## clean (001)-oriented slab of monoclinic ZrO2, etch step NF3(g) → F (on 2 Zr) + NF2 (near the surface, with no covalent bond to it) (NF3 breaking its N-F bond), 1.07 nm² supercell
r2SCAN+rVV10 results
remark: the surface is metastable, as it has a lower form
interatomic F-N distance in the activated complex (bond cleaved by the reaction): 1.83 Å
lower bound on the magnitude of the transition-state imaginary frequency: 406 cm-1